Simulation summary

I-42d AgGaTe2(101) on P21/m V2O5(001) by r2SCAN+rVV10 with HSE06 band edges => VBM of the film relative to the substrate 2.55 eV, CBM of the film relative to the substrate 0.77 eV
Ba0.5Ca0.5SnO3/Y0.5Bi0.5ScO3 on GdScO3(001) by a dielectric-dependent hybrid with spin–orbit coupling (remark: this method failed a lab check: barrier for electrons) => CBM of the second layer relative to the first layer 1.736 eV
TiAl(101) on SrO-ended SrTiO3(001) (cubic perovskite structure) by r2SCAN+rVV10 (remark: the interface didn't stay intact; this method failed a lab check: a work of adhesion's change between two substrates) => W_sep 1.32 J/m2, W_adh (upper limit 2 × metal surface energy) 1.32 J/m2, Young–Dupré contact angle 111 °
orthorhombic LaScO3(001) on top of orthorhombic NiFe2O4(100) [spinel (110)] by r2SCAN+rVV10 => W_sep 2.59 J/m2, shortest interatomic distance across the interface 1.89 Å, interfacial dipole -1.51 eV
monoclinic Cu2GeSe3(010) with an orthorhombic GeSe(001) overlayer by r2SCAN+rVV10 with HSE06 band edges => VBM of the film relative to the substrate 0.52 eV, CBM of the film relative to the substrate 1.36 eV
tetragonal CuAl2(211) on top of SnSe(010) (Cmcm) by r2SCAN+rVV10 => shortest interatomic distance across the interface 2.56 Å, interfacial dipole 0.35 eV
tetragonal LaOCl(001) on top of face-centered cubic Au(100) by r2SCAN+rVV10 (remark: this method missed its lab check) => clamped-ion relative permittivity of the film in the thickness direction 3.95
V3Si contact on diamond(111) by r2SCAN meta-GGA => interface energy 2.48 J/m2
F-43m InP(110) on I-42d ZnSnAs2(110) by HSE06 hybrid DFT (remark: not checked against measurements) => VBM of the film relative to the substrate -0.50 eV, CBM of the film relative to the substrate 0.23 eV
PtGe contact on Ga2AsSb(001) by r2SCAN meta-GGA => interface energy 0.44 J/m2
interfacial In occupying the Ga site at the Au(001)/GaAs(001) contact, 0.78×10¹⁴ atoms/cm² by r2SCAN meta-GGA (remark: an idealized interface; this method failed its lab check on Si and Ge) => interfacial segregation energy relative to bulk GaAs -0.30 eV, electron barrier change due to interface doping, ΦBn(doped) − ΦBn(clean) 0.01 eV
Ti2N contact on SiGe(001) by r2SCAN with HSE06 band edges (remark: this method failed its lab check) => φBn 0.65 eV, φBp 0.38 eV
Cu3Au-type NbIr3(110) on top of cubic BP(110) by r2SCAN+rVV10 => shortest interatomic distance across the interface 2.08 Å, interfacial dipole -0.83 eV
cubic HfO2(111) with a trigonal Ac2O3(0001) overlayer by r2SCAN+rVV10 with HSE06 band edges => VBM of the film relative to the substrate 1.52 eV, CBM of the film relative to the substrate 0.97 eV
ErSi contact on O-terminated diamond(001) by r2SCAN with HSE06 band edges (remark: this method failed its lab check; 4f levels left out) => φBn 4.49 eV, φBp 0.80 eV
YNi3 on InGaAs2(001) by r2SCAN meta-GGA => interface energy -0.34 J/m2
a-Tm0.8Ta0.2O1.7 deposited on ML MoS2 by dielectric-dependent PBE0 (remark: a learned potential made the glass; this method failed its lab check; 4f levels left out) => calculated insulator band gap 5.847 eV
NiGe on AlGaAs2(001) by r2SCAN meta-GGA => interface energy 1.22 J/m2
P3121 Se(10-10) on Fm-3m MgO(100) by r2SCAN+rVV10 => W_sep 0.32 J/m2, shortest interatomic distance across the interface 3.00 Å, interfacial dipole 0.36 eV
hexagonal Ru(0001) on top of cubic GaN(110) by r2SCAN+rVV10 (remark: this method failed a lab check: work of separation) => W_sep 2.43 J/m2
tetragonal SnO(001) with a tetragonal Cr5B3(001) overlayer by r2SCAN+rVV10 with HSE06 band edges (remark: this method failed a lab check: a barrier's change between two metals on one substrate) => φBn 0.27 eV, φBp -0.03 eV
cubic MgAu(110) on top of orthorhombic perovskite KNbO3(010) by r2SCAN+rVV10 (remark: this method failed a lab check: work of separation) => W_sep 1.34 J/m2
hexagonal YB2(11-20) on top of trigonal Sb2Te(0001) by r2SCAN+rVV10 => W_sep 1.31 J/m2, shortest interatomic distance across the interface 2.23 Å, CPD -1.19 eV
hexagonal MoC(11-20) on top of stannite-type Ag2ZnSnS4(103) by r2SCAN+rVV10 (remark: this method failed a lab check: work of separation) => W_sep 2.42 J/m2
GaS/WSeTe bilayer by r2SCAN+rVV10 with HSE06 band edges => CBM of the top layer relative to the bottom layer -0.351 eV
MgCu2-type ZrW2(110) on top of monoclinic Cu2GeS3(010) by r2SCAN+rVV10 (remark: this method failed a lab check: work of separation) => W_sep 3.52 J/m2
GaN (P6_3mc, hexagonal) by HSE06 hybrid DFT => calculated E_CBM − E_VBM with spin-orbit coupling 3.22 eV; vs lab value: GaN (hexagonal): band gap 3.4 eV (298 K, direct, approximate)
Al0.125Ga0.875Sb/In0.4375Al0.5625P0.3125Sb0.6875 heterojunction on a (110) In0.875Ga0.125As substrate by HSE06 with spin–orbit coupling => CBM of the second layer relative to the first layer 0.123 eV, VBM of the first layer relative to the second layer 0.358 eV, calculated Eg(first layer) 0.729 eV, calculated Eg(second layer) 1.210 eV
trigonal BaSb2O6(11-20) with an orthorhombic LaGaO3(110) overlayer by r2SCAN+rVV10 with HSE06 band edges => VBM of the film relative to the substrate 0.85 eV, CBM of the film relative to the substrate 1.49 eV
cubic GeTe(110) on top of cubic CsCl(110) by r2SCAN+rVV10 => W_sep 0.32 J/m2, shortest interatomic distance across the interface 3.34 Å, interfacial dipole 0.95 eV
P63/mmc Ti2AlC(0001) on Cc Cu2GeSe3(010) by r2SCAN+rVV10 with HSE06 band edges (remark: this method failed a lab check: a barrier's change between two metals on one substrate) => φBn -0.17 eV, φBp 0.65 eV
P-4m2 InGaSb2(100) [zincblende (110)] on I41/a ZrGeO4(112) by r2SCAN+rVV10 => W_sep 1.01 J/m2, shortest interatomic distance across the interface 1.86 Å, interfacial dipole -0.74 eV